Relaxed structures from a DFT study of the gas-phase abstraction Ir(EtCp)(CO)2 + OH → Ir(cyclo[C(CH2CH2)CHCHCHCH])(CO)2 + H2O

They can include metastable forms and fragments. Learned potentials proposed many of the starting structures.

The reactants' complex (9 C, 10 H, 1 Ir and 3 O atoms, doublet), relaxed in ωB97X-D3(BJ):
23
pbc="F F F"
Ir -0.573 -0.656 -1.144
C 1.522 1.957 1.23
H 1.56 2.956 1.687
H 1.516 2.082 0.137
H 2.436 1.418 1.531
C 0.258 1.222 1.663
H -0.624 1.809 1.368
H 0.234 1.112 2.763
C 0.115 -0.147 1.069
C 1.097 -0.895 0.351
H 2.12 -0.574 0.162
C 0.57 -2.214 0.058
H 1.111 -3.028 -0.423
C -0.774 -2.238 0.485
H -1.467 -3.074 0.394
C -1.078 -0.932 1.034
H -2.034 -0.634 1.465
C -2.257 -0.497 -1.973
O -3.293 -0.41 -2.445
C 0.316 -0.508 -2.787
O 0.884 -0.446 -3.779
O -0.846 1.682 -0.97
H -0.794 2.015 -1.876
